Simulation summary

formula, system, theory, remark, result
reaction Ni(tmeda)(C2H5)Cl* → Ni(tmeda)(C2H4)Cl* + H* on Al-terminated Ni2Al3(10-11), tmeda: tetramethylethylenediamine, optB88-vdW//rev-vdW-DF2, the same calculation in rev-vdW-DF2 missed its lab check; a bond is so stretched that an adsorbate may be little more than its pieces; a pose with a barely broken bond is lower; further bonds break past the saddle, activation barrier relative to the adsorbed reactant 1.55 eV
Co(EtCp)2 adsorbed on Si-terminated CoSi2(111) precovered with 16.1 Si per nm², lateral cell area: 1.49 nm², rev-vdW-DF2, "this method missed its lab check on clean surfaces; includes a transfer of charge that depends on the cell, and is probably overstated; it binds differently on the clean surface", ΔΔE_ads vs. clean surface (positive = weaker binding) 0.10 eV